DFT results

Compound, Symmetry, Case, expt., Theory, Remark, Result
YRu, No. 194, -, -, optPBE-vdW, -, density of states within about 0.2 eV of the Fermi energy 0.440 states/eV per atom; mean Fermi speed 6.324 10⁵ m/s; polarization-averaged intraband plasma energy 5.158 eV; basal-plane Drude plasma energy ħω_p 2.567 eV; c-axis Drude plasma frequency 8.164 eV; ρ × λ (directional average) 14.95 10⁻¹⁶ Ω m²
Cs₂BaSn₂Te₄, No. 12, -, -, DFT-HSE06, -, cell parameter a 19.72 Å; b lattice parameter 4.573 Å; unit-cell parameter c 9.783 Å; mass density 4.898 g/cc; mean nearest-neighbor separation 3.185 Å; conventional unit cell angle β 117.8 deg
Ca2Zn2S3Se, Pm, -, -, PET-OMat-S (machine-learned potential), -, formation energy -1.31 eV atom⁻¹
ordered K₂Sn₀.₅Ge₀.₅SeTe, No. 6, -, -, PET-OMat-S+D3(BJ) (machine-learned potential), -, formation energy -0.81 eV atom⁻¹
ZrLiSi, No. 187, -, -, PET-OMAD-S (machine-learned potential), without LO-TO splitting, top zone-centre optical mode 553 cm⁻¹
tantalum dioxyfluoride, No. 74, -, "TaO2F (Pm-3m): optical gap 4.1 eV (powder, diffuse reflectance)", r2SCAN+SOC, -, calculated minimum direct energy gap 2.949 eV
Cs₂LiAlCl₆, No. 225, at p = 1.5 GPa, -, evGW0@r2SCAN, -, calculated bandgap 7.24 eV
WZrGe₂, No. 187, -, -, RPA@r2SCAN, -, formation energy -0.13 eV atom⁻¹
CaPt₃Cu₂, No. 191, at the lattice parameters of BaPt₃Cu₂, -, HSE12s+SOC, doubtful, density of states within about 0.2 eV of the Fermi energy 0.290 states/eV per atom
Cd₂MnS₃, No. 186, -, -, DFT-r2SCAN, not the ground state, magnetic moment 0.83 μB per atom
VCu₇, No. 225, -, -, DFT-r2SCAN, -, magnetic moment 0.38 μB per atom
BeCd₃S₃Se, No. 156, at p = 1 GPa, -, DFT-PBEsol, -, lowest zone-center optical phonon frequency (negative if imaginary) 30.73 cm⁻¹
Na2LiFe3O6, C2/m, -, -, DFT-HSE06, -, V/N 10.2 A^3/atom
AuZn₂, No. 12, -, -, DFT-HSE06, -, calculated bandgap 0.00 eV
BiCuO₄, No. 65, -1% equibiaxial strain in (001), -, DFT-PBEsol, -, calculated bandgap 0.00 eV
NdInOSe2, P4/nmm, at 1.5 GPa, -, DFT-PBEsol, -, magnetic moment 0.58 μB per atom
Zr₂TaMo₃, No. 10, -, -, LAK, doubtful: it includes the strain energy of another functional's geometry, formation energy 0.14 eV atom⁻¹
Mo4Al3, P6/mmm, on the lattice of Nb4Al3, -, r2SCAN+SOC, "doubtful: the average over energy may be far from the value at the Fermi level itself, and can even change the other way", density of states within about 0.2 eV of the Fermi energy 0.687 states/eV per atom
TaRu₃, No. 194, -, -, PBEsol+DMFT, -, calculated bandgap 0.00 eV
NaCu2PSe3S, Cm, -, -, DFT-r2SCAN, -, V/N 21.4 A^3/atom
KGaSe2, C2/c, +1.6% biaxial strain in the (001) plane, -, PET-OMAD-S (machine-learned potential), -, V/N 29.8 A^3/atom
CsMg₄As₃, No. 123, -, -, DFT-PBEsol, doubtful, average high-frequency dielectric constant 7.698; orientationally averaged refractive index in the long-wavelength limit 2.775
Zn3Al2O6, R3m, -, -, DFT (LDA), -, m_e* 0.29 mₑ
TiPd₂In, No. 123, -, -, optB86b-vdW, -, V/N 16.7 A^3/atom